* Fm-3m Ag(111) on Cmcm La3TaO7(110): r²SCAN+rVV10 (remark: this method failed a lab check: work of separation) work of separation 0.711 J/m²
* film of sodium oxide (111) on thorium dioxide (111), lattice match 2: r²SCAN+rVV10 work of separation 0.328 J/m², shortest distance across 2.31 Å, interface dipole -0.497 eV